Q: What does DFT (r2SCAN) give for IrSiZr in Pnma, orthorhombic (in the unit cell of TaIrSi)?
A: The average DOS within approximately ±0.4 eV of the Fermi level is 0.479 states/eV per atom.

Q: What does PW91 give for MoNb2P4Ta in P-6m2, hexagonal (in the unit cell of W2TaMoP4)?
A: The average DOS within approximately ±0.4 eV of the Fermi level is 0.328 states/eV per atom.